[r²SCAN+rVV10] LuPdGa (space group Pnma): shear modulus G = 33 GPa, elastic modulus (E) = 92 GPa
[r²SCAN+rVV10] monoclinic Dy2Tb3Te6 (space group C2/m, #12): ρ = 7.66 g/cc, formation energy with respect to competing phases = 0 meV atom⁻¹, D(EF) = 0.42 per eV per atom